Simulation summary

We ran TASK on an O vacancy near the o-HfO$_{2}$(100)/a-SiO$_{2}$ interface (a-SiO$_{2}$ side, 5.7 Å from interface 1, site with 2 Si nearest neighbors) (remark: one site in one model; includes a wider rearrangement of the stack; the same calculation in HSE06 missed its lab check) and found that its U_eff = E(q+1) + E(q−1) − 2E(q) at q = +1 is -0.59 eV.
We ran HISS on an O vacancy near the interface of Al2O3 on In-terminated InP(001) (4.6 Å into the amorphous Al2O3 from interface 1, the upper cation-terminated (001) face of InP against Al2O3, at a site bonded to 3 Al) (remark: one site in one model; a charge may be bound only by the small cell; a lower structure may be missing; the same calculation in HSE06 missed its lab check) and found that its U_eff = E(q+1) + E(q−1) − 2E(q) at q = +1 is -0.13 eV.